{"formula": "monoclinic ordered TlBr0.8I0.2", "sg": "C2/m, No. 12", "xc": "HSE", "calculated band gap [eV]": 2.84}
{"formula": "triclinic C15H10O2", "sg": "P-1, No. 2", "case": "1 GPa", "xc": "r2SCAN+D3(BJ)", "calculated band gap [eV]": 1.79}